Calculated properties

With RPBE//rev-vdW-DF2, we obtain for the dissociation of adsorbed CH2NH2 into adsorbed CHNH2 and H on Ru(10-11) (remark: not checked against measurements) a reaction energy (each species adsorbed separately) of -0.32 eV.